Calculated properties

* CaW2B6 (space group Immm): r²SCAN Ca 3d projected DOS at the Fermi level (states/eV per Ca atom) 0.14, W 5d projected DOS at the Fermi level (states/eV per W atom) 0.63, B 2p projected DOS at the Fermi level (states/eV per B atom) 0.17
* LaNiAlN (space group P4/nmm): r²SCAN La 5d projected DOS at the Fermi level (states/eV per La atom) 0.34, La 4f projected DOS at the Fermi level (states/eV per La atom) 0.063, Ni 3d projected DOS at the Fermi level (states/eV per Ni atom) 0.45, Al 3p projected DOS at the Fermi level (states/eV per Al atom) 0.28, N 2p projected DOS at the Fermi level (states/eV per N atom) 0.14
* La2AuAs (space group Cmcm): r2SCAN+rVV10 La 5d projected DOS at the Fermi level (states/eV per La atom) 0.74, La 4f projected DOS at the Fermi level (states/eV per La atom) 0.074, Au 5d projected DOS at the Fermi level (states/eV per Au atom) 0.041, As 4s projected DOS at the Fermi level (states/eV per As atom) 0.008, As 4p projected DOS at the Fermi level (states/eV per As atom) 0.10
* Y2Zn5Ga (space group Cmcm): r²SCAN Y 4d projected DOS at the Fermi level (states/eV per Y atom) 0.91, Zn 3d projected DOS at the Fermi level (states/eV per Zn atom) 0.010, Ga 4s projected DOS at the Fermi level (states/eV per Ga atom) 0.017, Ga 4p projected DOS at the Fermi level (states/eV per Ga atom) 0.53
* Ta3Te4S2 (space group P3m1): r2SCAN+rVV10 Ta 5d projected DOS at the Fermi level (states/eV per Ta atom) 1.15, Te 5s projected DOS at the Fermi level (states/eV per Te atom) 0.008, Te 5p projected DOS at the Fermi level (states/eV per Te atom) 0.21, S 3p projected DOS at the Fermi level (states/eV per S atom) 0.15
* Sc6As2PSe3 (space group C2/m): r²SCAN Sc 3d projected DOS at the Fermi level (states/eV per Sc atom) 0.68, As 4s projected DOS at the Fermi level (states/eV per As atom) 0.004, As 4p projected DOS at the Fermi level (states/eV per As atom) 0.063, P 3p projected DOS at the Fermi level (states/eV per P atom) 0.040, Se 4p projected DOS at the Fermi level (states/eV per Se atom) 0.067
* La2Ni4IrSn3 (space group P-4m2): r²SCAN La 5d projected DOS at the Fermi level (states/eV per La atom) 0.64, La 4f projected DOS at the Fermi level (states/eV per La atom) 0.080, Ni 3d projected DOS at the Fermi level (states/eV per Ni atom) 0.84, Ir 5d projected DOS at the Fermi level (states/eV per Ir atom) 1.45, Sn 5s projected DOS at the Fermi level (states/eV per Sn atom) 0.054, Sn 5p projected DOS at the Fermi level (states/eV per Sn atom) 0.44
* W2Ru5AlB2 (space group P4/mbm): r²SCAN W 5d projected DOS at the Fermi level (states/eV per W atom) 0.31, Ru 4d projected DOS at the Fermi level (states/eV per Ru atom) 0.22, Al 3p projected DOS at the Fermi level (states/eV per Al atom) 0.051, B 2p projected DOS at the Fermi level (states/eV per B atom) 0.047
* YScRuRh (space group F-43m): r²SCAN Y 4d projected DOS at the Fermi level (states/eV per Y atom) 0.34, Sc 3d projected DOS at the Fermi level (states/eV per Sc atom) 0.32, Ru 4d projected DOS at the Fermi level (states/eV per Ru atom) 0.44, Rh 4d projected DOS at the Fermi level (states/eV per Rh atom) 0.26
* CuAl2 (space group I41/amd): r²SCAN Cu 3d projected DOS at the Fermi level (states/eV per Cu atom) 0.084, Al 3p projected DOS at the Fermi level (states/eV per Al atom) 0.26
* Ta7(P2O7)8 (space group P-1): r²SCAN Ta 5d projected DOS at the Fermi level (states/eV per Ta atom) 0.76, P 3p projected DOS at the Fermi level (states/eV per P atom) 0.022, O 2p projected DOS at the Fermi level (states/eV per O atom) 0.021
* Sc2Nb4Zn3C3 (space group C2/c): r²SCAN Sc 3d projected DOS at the Fermi level (states/eV per Sc atom) 0.63, Nb 4d projected DOS at the Fermi level (states/eV per Nb atom) 0.73, Zn 3d projected DOS at the Fermi level (states/eV per Zn atom) 0.017, C 2p projected DOS at the Fermi level (states/eV per C atom) 0.13
* SrSn2Bi2 (space group P21/m): r2SCAN+rVV10 Sr 4d projected DOS at the Fermi level (states/eV per Sr atom) 0.22, Sn 5s projected DOS at the Fermi level (states/eV per Sn atom) 0.061, Sn 5p projected DOS at the Fermi level (states/eV per Sn atom) 0.26, Bi 6s projected DOS at the Fermi level (states/eV per Bi atom) 0.032, Bi 6p projected DOS at the Fermi level (states/eV per Bi atom) 0.40
* La8CoIrPt2 (space group P2/m): r²SCAN La 5d projected DOS at the Fermi level (states/eV per La atom) 0.75, La 4f projected DOS at the Fermi level (states/eV per La atom) 0.073, Co 3d projected DOS at the Fermi level (states/eV per Co atom) 0.21, Ir 5d projected DOS at the Fermi level (states/eV per Ir atom) 0.094, Pt 5d projected DOS at the Fermi level (states/eV per Pt atom) 0.078
* Sc4ZnGaO (space group Cmcm): r²SCAN Sc 3d projected DOS at the Fermi level (states/eV per Sc atom) 0.62, Zn 3d projected DOS at the Fermi level (states/eV per Zn atom) 0.009, Ga 4s projected DOS at the Fermi level (states/eV per Ga atom) 0.006, Ga 4p projected DOS at the Fermi level (states/eV per Ga atom) 0.27, O 2p projected DOS at the Fermi level (states/eV per O atom) 0.009
* La8RuAu5 (space group I-4): r²SCAN La 5d projected DOS at the Fermi level (states/eV per La atom) 1.34, La 4f projected DOS at the Fermi level (states/eV per La atom) 0.14, Ru 4d projected DOS at the Fermi level (states/eV per Ru atom) 0.28, Au 5d projected DOS at the Fermi level (states/eV per Au atom) 0.077
* V4Co2Ir3 (space group C2/m): r²SCAN V 3d projected DOS at the Fermi level (states/eV per V atom) 1.00, Co 3d projected DOS at the Fermi level (states/eV per Co atom) 0.73, Ir 5d projected DOS at the Fermi level (states/eV per Ir atom) 0.39
* ordered TiGe0.75Si0.25 (space group P21/m): r²SCAN Ti 3d projected DOS at the Fermi level (states/eV per Ti atom) 0.39, Ge 4s projected DOS at the Fermi level (states/eV per Ge atom) 0.003, Ge 4p projected DOS at the Fermi level (states/eV per Ge atom) 0.037, Si 3p projected DOS at the Fermi level (states/eV per Si atom) 0.036
* Sr3CaRh (space group C2221): r2SCAN+rVV10 Sr 4d projected DOS at the Fermi level (states/eV per Sr atom) 0.64, Ca 3d projected DOS at the Fermi level (states/eV per Ca atom) 0.36, Rh 4d projected DOS at the Fermi level (states/eV per Rh atom) 0.11
* FeRh4CuIn2 (space group P4/mmm): r²SCAN Fe 3d projected DOS at the Fermi level (states/eV per Fe atom) 0.27, Rh 4d projected DOS at the Fermi level (states/eV per Rh atom) 0.37, Cu 3d projected DOS at the Fermi level (states/eV per Cu atom) 0.27, In 5s projected DOS at the Fermi level (states/eV per In atom) 0.024, In 5p projected DOS at the Fermi level (states/eV per In atom) 0.12
* SrCeNi2Ge4 (space group Amm2): r²SCAN Sr 4d projected DOS at the Fermi level (states/eV per Sr atom) 0.24, Ce 5d projected DOS at the Fermi level (states/eV per Ce atom) 0.47, Ce 4f projected DOS at the Fermi level (states/eV per Ce atom) 0.81, Ni 3d projected DOS at the Fermi level (states/eV per Ni atom) 0.48, Ge 4s projected DOS at the Fermi level (states/eV per Ge atom) 0.038, Ge 4p projected DOS at the Fermi level (states/eV per Ge atom) 0.24
* ZrPd2Zn (space group Pmmn): r²SCAN Zr 4d projected DOS at the Fermi level (states/eV per Zr atom) 0.98, Pd 4d projected DOS at the Fermi level (states/eV per Pd atom) 0.21, Zn 3d projected DOS at the Fermi level (states/eV per Zn atom) 0.012
* TaMoCo4 (space group P-3m1): r²SCAN Ta 5d projected DOS at the Fermi level (states/eV per Ta atom) 1.17, Mo 4d projected DOS at the Fermi level (states/eV per Mo atom) 0.98, Co 3d projected DOS at the Fermi level (states/eV per Co atom) 0.82
* W3Al (space group Cmmm): r²SCAN W 5d projected DOS at the Fermi level (states/eV per W atom) 0.45, Al 3p projected DOS at the Fermi level (states/eV per Al atom) 0.071
* Y2CuSi3 (space group Imm2): r²SCAN Y 4d projected DOS at the Fermi level (states/eV per Y atom) 0.56, Cu 3d projected DOS at the Fermi level (states/eV per Cu atom) 0.068, Si 3p projected DOS at the Fermi level (states/eV per Si atom) 0.15
* Sr3Pd2Zn2P4 (space group P-3m1): r²SCAN Sr 4d projected DOS at the Fermi level (states/eV per Sr atom) 0.13, Pd 4d projected DOS at the Fermi level (states/eV per Pd atom) 0.38, Zn 3d projected DOS at the Fermi level (states/eV per Zn atom) 0.001, P 3p projected DOS at the Fermi level (states/eV per P atom) 0.28
* FeRu4Ir3 (space group Pmn21): r²SCAN Fe 3d projected DOS at the Fermi level (states/eV per Fe atom) 0.61, Ru 4d projected DOS at the Fermi level (states/eV per Ru atom) 0.79, Ir 5d projected DOS at the Fermi level (states/eV per Ir atom) 0.63
* YRu2Ga3 (space group Cmcm): r²SCAN Y 4d projected DOS at the Fermi level (states/eV per Y atom) 0.50, Ru 4d projected DOS at the Fermi level (states/eV per Ru atom) 0.90, Ga 4s projected DOS at the Fermi level (states/eV per Ga atom) 0.023, Ga 4p projected DOS at the Fermi level (states/eV per Ga atom) 0.23
* PtInGa (space group P-62m): r²SCAN Pt 5d projected DOS at the Fermi level (states/eV per Pt atom) 0.26, In 5s projected DOS at the Fermi level (states/eV per In atom) 0.12, In 5p projected DOS at the Fermi level (states/eV per In atom) 0.23, Ga 4s projected DOS at the Fermi level (states/eV per Ga atom) 0.15, Ga 4p projected DOS at the Fermi level (states/eV per Ga atom) 0.33
* Cr7Se8 (space group C2/m): r²SCAN Cr 3d projected DOS at the Fermi level (states/eV per Cr atom) 0.48, Se 4p projected DOS at the Fermi level (states/eV per Se atom) 0.19
* LaIrAl2 (space group R-3m): r²SCAN La 5d projected DOS at the Fermi level (states/eV per La atom) 1.08, La 4f projected DOS at the Fermi level (states/eV per La atom) 0.10, Ir 5d projected DOS at the Fermi level (states/eV per Ir atom) 0.51, Al 3p projected DOS at the Fermi level (states/eV per Al atom) 0.41
* Sr2ScPd4Sn3 (space group P-4m2): r²SCAN Sr 4d projected DOS at the Fermi level (states/eV per Sr atom) 0.41, Sc 3d projected DOS at the Fermi level (states/eV per Sc atom) 0.67, Pd 4d projected DOS at the Fermi level (states/eV per Pd atom) 0.20, Sn 5s projected DOS at the Fermi level (states/eV per Sn atom) 0.037, Sn 5p projected DOS at the Fermi level (states/eV per Sn atom) 0.53